Simulation summary

[a fit to the RPA's screening (on r2SCAN's bands)] Ge(SeO4)2 (C2/c, no. 15): screening wavenumber = 1.37 Å⁻¹
[a fit to the RPA's screening (on r2SCAN's bands)] melilite-type Y2Be2GeO7: screening wavenumber = 1.45 Å⁻¹